Formula	Space group	System	Functional	Remark	Result
francium lanthanum oxide FrLaO<sub>2</sub>	P6<sub>3</sub>/mmc	-	r2SCAN+D3(BJ)-ATM	-	formation energy from the elements -2.78 eV atom⁻¹
HgGaAlS<sub>3</sub>Se	P1	-3% (010) biaxial strain	r2SCAN	-	strain energy per atom 11.05 meV per atom; mean biaxial stress (tension positive) -2.551 GPa
CuNb<sub>2</sub>S<sub>5</sub>O	P1	+4.5% strain along [010], no Poisson relaxation	r2SCAN	doubtful: two programs disagree under PBEsol	shortest O–neighbor distance in the first coordination shell 1.851 angstrom
BaCa3S4	Cmmm	+4.5% shear strain between [001] and [100]	PET-MAD-S 1.6 (machine-learned potential)	-	strain energy per atom 7.925 meV per atom; shear stress τ 2.194 GPa
hexagonal molybdenum disilicide	-	sheared by +5.4% between the [1-100] and [0001] axes	r2SCAN	doubtful: differences from other cells or methods may come from unequal k-meshes, smearings or other settings	lowest q = 0 optical phonon frequency ν<sub>opt</sub> (minus sign if imaginary) 198.1 1/cm
manganese dioxide	Pnnm	pressure: 4.5 GPa	WC	-	net magnetization 0.99 μB per atom
L12 MnPt3	Pm-3m	-1.6% biaxial strain in the (110) plane	r2SCAN	-	theoretical density 18.09 g/cm^3; average distance from each atom to its closest neighbor 2.720 angstrom; shortest Pt–neighbor distance in the first coordination shell 2.720 angstrom; d<sub>max</sub> from Pt to its first coordination shell 2.808 angstrom; ε<sub>zz</sub> (z normal to the (110) plane) 1.585 %
B<sub>3</sub>Al<sub>4</sub>P<sub>3</sub>As<sub>4</sub>	R3m	-	PET-OMAD-S (machine-learned potential)	without LO-TO splitting	highest phonon wavenumber at q = 0 (without LO–TO splitting) 703 1/cm
CoNi<sub>5</sub> intermetallic	P-62m	at the lattice parameters of CoPd<sub>5</sub>	EAM (force field)	-	lowest q = 0 optical phonon frequency ν<sub>opt</sub> (minus sign if imaginary) 45.27 1/cm
LiO<sub>2</sub>Cl	Cmcm	pressure: 3 GPa	DD-r2SCANH	-	theoretical E<sub>gap</sub> 6.57 eV
ZrNbV2N4	Pmm2	-	HSE06	doubtful: it includes the strain energy of another functional's geometry	formation energy from the elements -1.27 eV atom⁻¹
RbZn<sub>4</sub>P<sub>2</sub>As	P4/mmm	-	MS1	doubtful: the gap is so narrow that the bands may be inverted	effective mass of electrons 0.19 mₑ
TiP-type zirconium monoarsenide	-	pressure: 5 GPa	LDA (VWN)	-	density of states within about 0.2 eV of the Fermi energy 0.308 states/eV per atom
Ti<sub>6</sub>AgSn<sub>2</sub> intermetallic	P-62m	-	BEEF-vdW	-	theoretical E<sub>gap</sub> 0.00 eV
TiNbNi<sub>8</sub>Ga<sub>2</sub> intermetallic	P-1	-	r2SCAN	doubtful: the average over energy may be far from the value at the Fermi level itself, and can even change the other way	density of states within about 0.4 eV of the Fermi energy 0.650 states/eV per atom
barium osmium bismuth oxide Ba<sub>2</sub>OsBiO<sub>6</sub>	R-3	-	r2SCAN	not the ground state; without LO-TO splitting	highest phonon wavenumber at q = 0 (without LO–TO splitting) 733 1/cm
scandium titanium tin nitride Sc<sub>3</sub>TiSn<sub>2</sub>N<sub>2</sub>	P3m1	-	optB88-vdW	doubtful: it includes the strain energy of another functional's geometry	formation energy from the elements -1.46 eV atom⁻¹
Pt2RhSc	#123	+2% uniaxial strain parallel to [100]	PET-OMat-S (machine-learned potential)	-	lowest q = 0 optical phonon frequency ν<sub>opt</sub> (minus sign if imaginary) 116.3 1/cm
palladium diphosphide	C2/c	-2.4% [001] uniaxial strain	r2SCAN	-	theoretical smallest direct gap 1.010 eV
In<sub>3</sub>AlAs<sub>2</sub>P<sub>2</sub>	Pmm2	-	HISS	-	average volume per atom 25.1 Å³/atom
LaCuO3	R-3c	+2.4% uniaxial strain along [0001]	HSE06	-	theoretical E<sub>gap</sub> 0.00 eV
MoNbCu3Al3	P4mm	-	r2SCAN	-	phonon-induced electrical resistivity parallel to the basal plane at 300 K 65.30 μΩ·cm; phonon contribution to the c-axis resistivity at 300 K 93.26 μΩ·cm; total EPC strength λ 0.719; electron mean free path (EMFP) at 300 K 2.036 nm
Au3Ga2	P-3m1	-	HSE06	-	average volume per atom 18.8 Å³/atom
indium(I) sulfide	Cmcm	-	r2SCAN	-	formation energy from the elements -0.43 eV atom⁻¹
ZrTi<sub>5</sub>Sn<sub>2</sub> intermetallic	I4/mmm	-	HSE06	-	average volume per atom 18.6 Å³/atom
SrMgS2O8	R-3	+1.5% biaxial strain in the (0001) plane	HSE06+BSE	-	lowest direct exciton binding energy 1.142 eV; RI at 589 nm (incl. excitons) 1.691
Sc<sub>2</sub>S<sub>2</sub>Se	Immm	-	PET-MAD-S 1.6 (machine-learned potential)	-	lowest q = 0 optical phonon frequency ν<sub>opt</sub> (minus sign if imaginary) 70.34 1/cm
TiNiGa intermetallic	P-62m	(10-10) biaxial strain, ε<sub>∥</sub> = +1%, ε<sub>⊥</sub> = 0	r2SCAN	without LO-TO splitting	highest phonon wavenumber at q = 0 (without LO–TO splitting) 266 1/cm
MgCdSTe	P3m1	+1% [0001] uniaxial strain	PBEsol+D3(BJ)	-	lowest q = 0 optical phonon frequency ν<sub>opt</sub> (minus sign if imaginary) 34.39 1/cm
Cd<sub>2</sub>Zn<sub>3</sub>S<sub>2</sub>Se<sub>3</sub>	R3m	+1% (11-20) biaxial strain	r2SCAN	without LO-TO splitting	highest phonon wavenumber at q = 0 (without LO–TO splitting) 318 1/cm
Ni<sub>5</sub>Pb intermetallic	Cmmm	-	r2SCAN	-	density of states within about 0.2 eV of the Fermi energy 1.062 states/eV per atom; spin polarization near E<sub>F</sub> -63.93 %; largest atomic spin magnetic moment 0.573 μB
calcium gold arsenide CaAuAs	P-6m2	+1.5% [1-100] uniaxial strain	PET-MAD-S 1.6 (machine-learned potential)	-	strain energy per atom 1.228 meV per atom; uniaxial tensile stress (negative in compression) 1.203 GPa